compound, case, method, remark, result
amorphous InGaZnO4 of low density (4.75 g/cm³), "O atom (neighbours Ga at 1.83 Å (which has 4 O), Ga at 1.84 Å (4 O), Zn at 2.03 Å (4 O)), defect-free, quenched sample 2", r2SCAN ΔSCF, not checked against measurements; a learned potential made the glass, core-electron binding energy shift ΔCEBE of O 1s from the O mean in the defect-free film 0.62 eV
"O-terminated TiN(111) (1 ML of O on the sites of the next N layer, with H on one third of the O atoms)", "O atom (in HO2; bonded to O, and to Ti of the surface) of reacted O2 (turned into HO2 (with H from the slab, on Ti)), at a coverage of 1.08/nm²", r2SCAN ΔSCF on r2SCAN+rVV10 geometries, not checked against measurements; an idealized termination; other products may be lower, "XPS chemical shift of O 1s vs. O bonded to 2 H in H2O(g) (adsorbate-free surface work function added) -4.63 eV; O 1s BE shift due to initial-state effects, relative to O with bonds to 2 H in H2O vapor, with the adsorbate-free surface's WF added 1.14 eV; O 1s binding-energy shift due to final-state effects, relative to oxygen bonded to 2 hydrogen atoms in gaseous H2O, after adding the work function of the surface without adsorbates -5.77 eV"